- tetragonal Mn<sub>4</sub>TlP<sub>3</sub> in P4/mmm, #123: DFT-r2SCAN theoretical density 5.45 g/cm^3, energy above the convex hull of competing phases 54 meV per atom, cohesive energy E<sub>c</sub> 3.58 eV per atom
- tetragonal Ho<sub>3</sub>O<sub>3</sub>Br<sub>2</sub>Cl in P4/nmm, #129: DFT-PBE (remark: 4f moments left out) magnetic moment 0.00 μB/atom
- CsRb2Bi in F-43m: r²SCAN+rVV10 calculated energy gap 0.53 eV
- orthorhombic CoMnF<sub>4</sub> in Cmmm, #65, transition: Curie: r²SCAN+U fit to orders, mean field T<sub>C</sub>^MFA (total-energy mapping) 87 K